Relaxed structures from a DFT study of atomic H adsorbed on Si-terminated NiSi2(111) precovered with 1.7 PF3 per nm²

They can include metastable forms and reference structures, such as a clean host or a free molecule. Learned potentials proposed many of the starting structures, and made any amorphous part.

A slab (F6HNi36P2Si72), relaxed in rev-vdW-DF2 with the first 54 atoms held:
117
Lattice="11.5344 0 0 -5.7672 9.9891 0 0 0 27.5" pbc="T T F"
Si 0 2.22 6
Si 3.845 2.22 6
Si 7.69 2.22 6
Si -1.922 5.55 6
Si 1.922 5.55 6
Si 5.767 5.55 6
Si -3.845 8.879 6
Si 0 8.879 6
Si 3.845 8.879 6
Ni 1.922 1.11 6.785
Ni 5.767 1.11 6.785
Ni 9.612 1.11 6.785
Ni 0 4.44 6.785
Ni 3.845 4.44 6.785
Ni 7.69 4.44 6.785
Ni -1.922 7.769 6.785
Ni 1.922 7.769 6.785
Ni 5.767 7.769 6.785
Si 0 0 7.57
Si 3.845 0 7.57
Si 7.69 0 7.57
Si -1.922 3.33 7.57
Si 1.922 3.33 7.57
Si 5.767 3.33 7.57
Si -3.845 6.659 7.57
Si 0 6.659 7.57
Si 3.845 6.659 7.57
Si 1.922 1.11 9.139
Si 5.767 1.11 9.139
Si 9.612 1.11 9.139
Si 0 4.44 9.139
Si 3.845 4.44 9.139
Si 7.69 4.44 9.139
Si -1.922 7.769 9.139
Si 1.922 7.769 9.139
Si 5.767 7.769 9.139
Ni 0 0 9.924
Ni 3.845 0 9.924
Ni 7.69 0 9.924
Ni -1.922 3.33 9.924
Ni 1.922 3.33 9.924
Ni 5.767 3.33 9.924
Ni -3.845 6.659 9.924
Ni 0 6.659 9.924
Ni 3.845 6.659 9.924
Si 0 2.22 10.709
Si 3.845 2.22 10.709
Si 7.69 2.22 10.709
Si -1.922 5.55 10.709
Si 1.922 5.55 10.709
Si 5.767 5.55 10.709
Si -3.845 8.879 10.709
Si 0 8.879 10.709
Si 3.845 8.879 10.709
Si -1.894 3.309 12.277
Si 1.953 3.312 12.28
Si 5.802 3.307 12.275
Si -3.818 6.641 12.28
Si 0.03 6.64 12.277
Si 3.876 6.64 12.281
Si -5.739 9.972 12.275
Si -1.889 9.97 12.264
Si 1.953 9.968 12.277
Ni 3.885 2.189 13.047
Ni 0.03 2.198 13.056
Ni 7.721 2.196 13.066
Ni -1.891 5.531 13.061
Ni 1.953 5.535 13.064
Ni 5.798 5.523 13.065
Ni -3.808 8.87 13.05
Ni 0.025 8.858 13.06
Ni 3.88 8.857 13.067
Si 1.958 1.096 13.848
Si 0.035 4.413 13.845
Si 3.872 4.409 13.831
Si 5.807 7.746 13.84
Si 1.954 7.755 13.84
Si 5.805 1.083 13.856
Si 9.643 1.086 13.858
Si 7.726 4.414 13.851
Si -1.892 7.75 13.854
Si 0.018 2.168 15.441
Si 3.934 2.163 15.423
Si -1.84 5.504 15.444
Si 0.034 8.842 15.442
Si -3.8 8.9 15.425
Si 7.735 2.192 15.454
Si 5.788 5.493 15.464
Si 1.967 5.552 15.466
Si 3.901 8.849 15.473
Ni 3.881 4.386 16.118
Ni 5.833 7.738 16.124
Ni 1.959 7.752 16.133
Ni 1.972 1.099 16.161
Ni 5.824 1.067 16.173
Ni 9.656 1.077 16.175
Ni 0.059 4.399 16.156
Ni 7.742 4.412 16.156
Ni -1.889 7.74 16.163
Si 1.981 3.298 16.808
Si -3.803 6.636 16.802
Si -1.875 3.302 16.918
Si 5.803 3.306 16.938
Si 0.045 6.631 16.933
Si 3.897 6.624 16.921
Si -5.712 9.941 16.94
Si 1.969 9.948 16.884
Si -1.885 9.956 16.913
H 3.859 6.599 18.427
P 1.862 3.41 19.138
P 7.676 6.492 19.128
F 1.876 4.828 19.811
F 6.425 5.808 19.783
F 3.023 2.725 19.942
F 0.629 2.767 19.868
F -2.703 5.751 19.893
F -3.857 7.851 19.915

A slab (F6HNi36P2Si72), relaxed in rev-vdW-DF2 with the first 54 atoms held:
117
Lattice="11.5344 0 0 -5.7672 9.9891 0 0 0 27.5" pbc="T T F"
Si 0 2.22 6
Si 3.845 2.22 6
Si 7.69 2.22 6
Si -1.922 5.55 6
Si 1.922 5.55 6
Si 5.767 5.55 6
Si -3.845 8.879 6
Si 0 8.879 6
Si 3.845 8.879 6
Ni 1.922 1.11 6.785
Ni 5.767 1.11 6.785
Ni 9.612 1.11 6.785
Ni 0 4.44 6.785
Ni 3.845 4.44 6.785
Ni 7.69 4.44 6.785
Ni -1.922 7.769 6.785
Ni 1.922 7.769 6.785
Ni 5.767 7.769 6.785
Si 0 0 7.57
Si 3.845 0 7.57
Si 7.69 0 7.57
Si -1.922 3.33 7.57
Si 1.922 3.33 7.57
Si 5.767 3.33 7.57
Si -3.845 6.659 7.57
Si 0 6.659 7.57
Si 3.845 6.659 7.57
Si 1.922 1.11 9.139
Si 5.767 1.11 9.139
Si 9.612 1.11 9.139
Si 0 4.44 9.139
Si 3.845 4.44 9.139
Si 7.69 4.44 9.139
Si -1.922 7.769 9.139
Si 1.922 7.769 9.139
Si 5.767 7.769 9.139
Ni 0 0 9.924
Ni 3.845 0 9.924
Ni 7.69 0 9.924
Ni -1.922 3.33 9.924
Ni 1.922 3.33 9.924
Ni 5.767 3.33 9.924
Ni -3.845 6.659 9.924
Ni 0 6.659 9.924
Ni 3.845 6.659 9.924
Si 0 2.22 10.709
Si 3.845 2.22 10.709
Si 7.69 2.22 10.709
Si -1.922 5.55 10.709
Si 1.922 5.55 10.709
Si 5.767 5.55 10.709
Si -3.845 8.879 10.709
Si 0 8.879 10.709
Si 3.845 8.879 10.709
Si -1.89 3.312 12.281
Si 1.952 3.314 12.277
Si 5.797 3.308 12.276
Si -3.811 6.641 12.279
Si 0.034 6.643 12.277
Si 3.878 6.64 12.264
Si -5.73 9.974 12.275
Si -1.89 9.974 12.276
Si 1.957 9.974 12.281
Ni 5.791 5.528 13.046
Ni 0.031 2.202 13.068
Ni 3.876 2.203 13.064
Ni 7.721 2.204 13.066
Ni -1.88 5.531 13.063
Ni 1.962 5.54 13.06
Ni -3.808 8.863 13.057
Ni 0.037 8.86 13.062
Ni 3.888 8.852 13.05
Si 9.647 1.085 13.841
Si 0.046 4.42 13.838
Si 7.725 4.431 13.831
Si 5.812 7.744 13.846
Si -1.888 7.752 13.848
Si 1.959 1.094 13.855
Si 5.799 1.091 13.852
Si 3.877 4.42 13.856
Si 1.964 7.753 13.856
Si 1.98 5.539 15.442
Si 5.78 5.5 15.423
Si 0.025 8.831 15.447
Si 3.946 8.829 15.425
Si -3.79 8.889 15.44
Si 0.052 2.184 15.47
Si 3.906 2.194 15.454
Si 7.738 2.229 15.468
Si -1.835 5.508 15.463
Ni 9.661 1.067 16.128
Ni 0.074 4.415 16.13
Ni 7.734 4.435 16.117
Ni 1.979 1.088 16.17
Ni 5.825 1.078 16.158
Ni 3.887 4.412 16.173
Ni -1.88 7.735 16.16
Ni 5.842 7.731 16.158
Ni 1.987 7.753 16.164
Si -3.795 6.624 16.809
Si 1.989 9.963 16.805
Si -1.869 3.3 16.919
Si 1.97 3.309 16.88
Si 5.836 3.313 16.941
Si 0.059 6.632 16.931
Si 3.906 6.643 16.913
Si -5.728 9.962 16.938
Si -1.867 9.962 16.918
H -1.88 3.342 18.425
P 7.634 0.12 19.124
P -3.682 6.667 19.145
F 7.68 1.553 19.762
F -2.481 5.926 19.83
F 6.657 6.017 19.927
F -3.613 8.052 19.881
F 3.028 9.423 19.928
F 0.636 9.502 19.89

A slab (F6HNi36P2Si72), relaxed in rev-vdW-DF2 with the first 54 atoms held:
117
Lattice="11.5344 0 0 -5.7672 9.9891 0 0 0 27.5" pbc="T T F"
Si 0 2.22 6
Si 3.845 2.22 6
Si 7.69 2.22 6
Si -1.922 5.55 6
Si 1.922 5.55 6
Si 5.767 5.55 6
Si -3.845 8.879 6
Si 0 8.879 6
Si 3.845 8.879 6
Ni 1.922 1.11 6.785
Ni 5.767 1.11 6.785
Ni 9.612 1.11 6.785
Ni 0 4.44 6.785
Ni 3.845 4.44 6.785
Ni 7.69 4.44 6.785
Ni -1.922 7.769 6.785
Ni 1.922 7.769 6.785
Ni 5.767 7.769 6.785
Si 0 0 7.57
Si 3.845 0 7.57
Si 7.69 0 7.57
Si -1.922 3.33 7.57
Si 1.922 3.33 7.57
Si 5.767 3.33 7.57
Si -3.845 6.659 7.57
Si 0 6.659 7.57
Si 3.845 6.659 7.57
Si 1.922 1.11 9.139
Si 5.767 1.11 9.139
Si 9.612 1.11 9.139
Si 0 4.44 9.139
Si 3.845 4.44 9.139
Si 7.69 4.44 9.139
Si -1.922 7.769 9.139
Si 1.922 7.769 9.139
Si 5.767 7.769 9.139
Ni 0 0 9.924
Ni 3.845 0 9.924
Ni 7.69 0 9.924
Ni -1.922 3.33 9.924
Ni 1.922 3.33 9.924
Ni 5.767 3.33 9.924
Ni -3.845 6.659 9.924
Ni 0 6.659 9.924
Ni 3.845 6.659 9.924
Si 0 2.22 10.709
Si 3.845 2.22 10.709
Si 7.69 2.22 10.709
Si -1.922 5.55 10.709
Si 1.922 5.55 10.709
Si 5.767 5.55 10.709
Si -3.845 8.879 10.709
Si 0 8.879 10.709
Si 3.845 8.879 10.709
Si -1.888 3.313 12.275
Si 1.955 3.312 12.275
Si 5.8 3.311 12.281
Si -3.809 6.639 12.275
Si 0.033 6.641 12.281
Si 3.876 6.64 12.275
Si -5.735 9.97 12.264
Si -1.887 9.968 12.275
Si 1.954 9.968 12.275
Ni 0.035 2.195 13.054
Ni 3.874 2.195 13.053
Ni 7.732 2.195 13.055
Ni -1.886 5.529 13.072
Ni 1.958 5.529 13.07
Ni 5.804 5.538 13.054
Ni -3.813 8.861 13.051
Ni 0.036 8.858 13.073
Ni 3.884 8.862 13.053
Si 0.038 4.413 13.843
Si -1.89 7.75 13.843
Si 1.965 7.75 13.843
Si 1.955 1.085 13.852
Si 5.806 1.094 13.853
Si 9.655 1.085 13.853
Si 3.887 4.415 13.85
Si 7.724 4.415 13.852
Si 5.805 7.754 13.854
Si 0.055 2.193 15.434
Si 3.867 2.169 15.436
Si 7.778 2.17 15.437
Si 5.823 5.555 15.436
Si -3.788 8.847 15.433
Si 3.897 8.847 15.433
Si -1.874 5.514 15.479
Si 1.985 5.514 15.476
Si 0.055 8.857 15.48
Ni 0.056 4.394 16.127
Ni -1.882 7.747 16.127
Ni 1.991 7.745 16.126
Ni 1.968 1.074 16.164
Ni 5.823 1.096 16.157
Ni 9.677 1.073 16.166
Ni 3.914 4.4 16.152
Ni 7.731 4.4 16.155
Ni 5.822 7.748 16.166
Si 5.822 3.299 16.814
Si -1.864 3.306 16.917
Si 1.974 3.306 16.916
Si -3.784 6.627 16.916
Si 0.056 6.629 16.912
Si 3.891 6.625 16.914
Si -5.711 9.959 16.856
Si -1.865 9.954 16.918
Si 1.972 9.951 16.916
H 0.045 6.636 18.417
P 5.815 3.338 19.174
F 4.615 2.649 19.912
F 7.019 2.66 19.916
F 5.808 4.737 19.878
F 4.029 8.755 19.944
F 6.245 7.871 20.216
P 5.504 9.281 20.244
F 5.355 9.401 21.828

A slab (F6HNi36P2Si72), relaxed in rev-vdW-DF2 with the first 54 atoms held:
117
Lattice="11.5344 0 0 -5.7672 9.9891 0 0 0 27.5" pbc="T T F"
Si 0 2.22 6
Si 3.845 2.22 6
Si 7.69 2.22 6
Si -1.922 5.55 6
Si 1.922 5.55 6
Si 5.767 5.55 6
Si -3.845 8.879 6
Si 0 8.879 6
Si 3.845 8.879 6
Ni 1.922 1.11 6.785
Ni 5.767 1.11 6.785
Ni 9.612 1.11 6.785
Ni 0 4.44 6.785
Ni 3.845 4.44 6.785
Ni 7.69 4.44 6.785
Ni -1.922 7.769 6.785
Ni 1.922 7.769 6.785
Ni 5.767 7.769 6.785
Si 0 0 7.57
Si 3.845 0 7.57
Si 7.69 0 7.57
Si -1.922 3.33 7.57
Si 1.922 3.33 7.57
Si 5.767 3.33 7.57
Si -3.845 6.659 7.57
Si 0 6.659 7.57
Si 3.845 6.659 7.57
Si 1.922 1.11 9.139
Si 5.767 1.11 9.139
Si 9.612 1.11 9.139
Si 0 4.44 9.139
Si 3.845 4.44 9.139
Si 7.69 4.44 9.139
Si -1.922 7.769 9.139
Si 1.922 7.769 9.139
Si 5.767 7.769 9.139
Ni 0 0 9.924
Ni 3.845 0 9.924
Ni 7.69 0 9.924
Ni -1.922 3.33 9.924
Ni 1.922 3.33 9.924
Ni 5.767 3.33 9.924
Ni -3.845 6.659 9.924
Ni 0 6.659 9.924
Ni 3.845 6.659 9.924
Si 0 2.22 10.709
Si 3.845 2.22 10.709
Si 7.69 2.22 10.709
Si -1.922 5.55 10.709
Si 1.922 5.55 10.709
Si 5.767 5.55 10.709
Si -3.845 8.879 10.709
Si 0 8.879 10.709
Si 3.845 8.879 10.709
Si -1.889 3.313 12.275
Si 1.956 3.313 12.275
Si 5.799 3.311 12.284
Si -3.808 6.638 12.275
Si 0.033 6.64 12.283
Si 3.876 6.638 12.275
Si -5.735 9.97 12.268
Si -1.886 9.968 12.275
Si 1.953 9.968 12.275
Ni 0.035 2.199 13.046
Ni -3.809 8.858 13.045
Ni 3.881 8.859 13.046
Ni 3.873 2.195 13.057
Ni 7.732 2.195 13.058
Ni -1.888 5.528 13.068
Ni 1.959 5.528 13.068
Ni 5.803 5.537 13.057
Ni 0.036 8.86 13.068
Si 0.038 4.417 13.844
Si -1.885 7.747 13.842
Si 1.961 7.748 13.844
Si 1.952 1.083 13.853
Si 5.805 1.091 13.858
Si 9.657 1.084 13.853
Si 3.885 4.416 13.857
Si 7.725 4.417 13.857
Si 5.805 7.756 13.853
Si 0.054 2.219 15.427
Si 3.86 2.166 15.442
Si 7.783 2.166 15.443
Si 5.821 5.562 15.442
Si -3.765 8.832 15.427
Si 3.873 8.832 15.427
Si -1.875 5.513 15.479
Si 1.985 5.514 15.479
Si 0.055 8.856 15.479
Ni 0.055 4.401 16.129
Ni -1.874 7.742 16.128
Ni 1.984 7.741 16.129
Ni 1.96 1.068 16.161
Ni 5.822 1.091 16.159
Ni 9.683 1.069 16.162
Ni 3.91 4.401 16.158
Ni 7.734 4.401 16.159
Ni 5.822 7.756 16.16
Si 5.822 3.298 16.803
Si -5.713 9.957 16.821
Si -1.862 3.3 16.935
Si 1.97 3.299 16.935
Si -3.787 6.632 16.934
Si 0.055 6.628 16.925
Si 3.895 6.633 16.935
Si -1.871 9.952 16.934
Si 1.978 9.952 16.935
H 0.05 6.631 18.43
P 5.821 3.308 19.152
P -5.735 9.954 19.232
F 4.621 2.618 19.893
F 7.023 2.618 19.889
F 5.823 4.699 19.881
F 0.022 1.351 19.971
F -4.539 9.26 19.979
F 4.591 9.255 19.952

A slab (F6HNi36P2Si72), relaxed in rev-vdW-DF2 with the first 54 atoms held:
117
Lattice="11.5344 0 0 -5.7672 9.9891 0 0 0 27.5" pbc="T T F"
Si 0 2.22 6
Si 3.845 2.22 6
Si 7.69 2.22 6
Si -1.922 5.55 6
Si 1.922 5.55 6
Si 5.767 5.55 6
Si -3.845 8.879 6
Si 0 8.879 6
Si 3.845 8.879 6
Ni 1.922 1.11 6.785
Ni 5.767 1.11 6.785
Ni 9.612 1.11 6.785
Ni 0 4.44 6.785
Ni 3.845 4.44 6.785
Ni 7.69 4.44 6.785
Ni -1.922 7.769 6.785
Ni 1.922 7.769 6.785
Ni 5.767 7.769 6.785
Si 0 0 7.57
Si 3.845 0 7.57
Si 7.69 0 7.57
Si -1.922 3.33 7.57
Si 1.922 3.33 7.57
Si 5.767 3.33 7.57
Si -3.845 6.659 7.57
Si 0 6.659 7.57
Si 3.845 6.659 7.57
Si 1.922 1.11 9.139
Si 5.767 1.11 9.139
Si 9.612 1.11 9.139
Si 0 4.44 9.139
Si 3.845 4.44 9.139
Si 7.69 4.44 9.139
Si -1.922 7.769 9.139
Si 1.922 7.769 9.139
Si 5.767 7.769 9.139
Ni 0 0 9.924
Ni 3.845 0 9.924
Ni 7.69 0 9.924
Ni -1.922 3.33 9.924
Ni 1.922 3.33 9.924
Ni 5.767 3.33 9.924
Ni -3.845 6.659 9.924
Ni 0 6.659 9.924
Ni 3.845 6.659 9.924
Si 0 2.22 10.709
Si 3.845 2.22 10.709
Si 7.69 2.22 10.709
Si -1.922 5.55 10.709
Si 1.922 5.55 10.709
Si 5.767 5.55 10.709
Si -3.845 8.879 10.709
Si 0 8.879 10.709
Si 3.845 8.879 10.709
Si -1.886 3.312 12.278
Si 1.955 3.313 12.278
Si 5.802 3.311 12.279
Si -3.812 6.635 12.276
Si 0.033 6.641 12.28
Si 3.876 6.64 12.277
Si -5.735 9.972 12.265
Si -1.887 9.968 12.277
Si 1.957 9.971 12.274
Ni -3.817 8.856 13.042
Ni 0.039 2.193 13.062
Ni 3.881 2.198 13.056
Ni 7.731 2.197 13.062
Ni -1.886 5.531 13.066
Ni 1.953 5.532 13.067
Ni 5.8 5.531 13.061
Ni 0.043 8.861 13.065
Ni 3.884 8.866 13.054
Si 0.038 4.415 13.845
Si 3.882 4.421 13.848
Si 7.726 4.418 13.848
Si 1.97 7.747 13.838
Si 5.801 7.748 13.845
Si -1.886 7.753 13.835
Si 1.964 1.083 13.852
Si 5.808 1.093 13.851
Si 9.654 1.088 13.863
Si 0.064 2.184 15.444
Si 3.899 2.219 15.44
Si -3.823 8.827 15.419
Si 3.902 8.855 15.438
Si 7.747 2.179 15.45
Si -1.87 5.523 15.472
Si 1.978 5.513 15.473
Si 5.829 5.52 15.453
Si 0.086 8.832 15.467
Ni 0.056 4.395 16.132
Ni 7.746 4.4 16.142
Ni 1.997 7.739 16.127
Ni 5.815 7.739 16.148
Ni -1.877 7.754 16.115
Ni 1.986 1.071 16.158
Ni 5.817 1.075 16.156
Ni 9.675 1.077 16.171
Ni 3.903 4.41 16.153
Si -1.872 9.948 16.809
Si -1.858 3.305 16.889
Si 1.971 3.297 16.916
Si 5.827 3.297 16.904
Si -3.777 6.638 16.932
Si 0.052 6.628 16.917
Si 3.898 6.635 16.901
Si -5.702 9.957 16.895
Si 1.98 9.95 16.917
H 0.075 6.662 18.421
P 3.999 0.017 19.147
P 5.913 5.566 19.349
F -0.557 9.279 19.822
F 4.05 1.404 19.871
F -2.958 9.337 19.911
F 7.131 4.872 20.118
F 5.94 6.95 20.149
F 4.742 4.878 20.197
